First-principles data

* Rb2CuCl4 (rubidium tetrachlorocuprate) in Cmce, No. 64: r2SCAN+rVV10 elastic constant (C44) 15.8 GPa, elastic constant (C55) 4.5 GPa, elastic constant (C66) 4.5 GPa
* Y3Pt2CuIn3 in P-62m, No. 189: DFT (r2SCAN) elastic constant (C11) 161 GPa, elastic constant (C12) 63.3 GPa, elastic constant (C13) 85.2 GPa, elastic constant (C33) 119 GPa, elastic constant (C44) 61.8 GPa
* Mg8IrAu2 in C2/m: DFT (r2SCAN) elastic constant (C44) 40.1 GPa, elastic constant (C55) 17.9 GPa, elastic constant (C66) 30.9 GPa, elastic constant (C15) -8.0 GPa, elastic constant (C25) -1.2 GPa, elastic constant (C35) 7.1 GPa
* Ba3Ga2Sb4 in C2/c: r2SCAN+rVV10 elastic constant (C11) 61.0 GPa, elastic constant (C12) 16.7 GPa, elastic constant (C13) 23.4 GPa, elastic constant (C22) 84.1 GPa, elastic constant (C23) 18.4 GPa, elastic constant (C33) 56.0 GPa